Computed values

Compound; System; Method; Ni–C(ligand) distance [Å]; Shortest Ni–Ow bond distance [Å]; Maximum Ni–O(water) bond length [Å]
aqueous [Ni(CN)(H2O)5]⁺ ion; "octahedral, triplet, ligand bound by 1 C; ligand, in any protonation state: cyanide"; B3LYP-D4/C-PCM with no outer waters; 2.025; 2.116; 2.126